Calculated properties

Formula  Space group  System  Theory  Isomer shift against Ir metal (Ir) [mm/s]
CoIrBi6  C2/m  193Ir Mössbauer spectrum  r2SCAN+rVV10  -0.58
Mg6Ir2Pt  P-3m1  193Ir Mössbauer spectrum  r²SCAN  0.31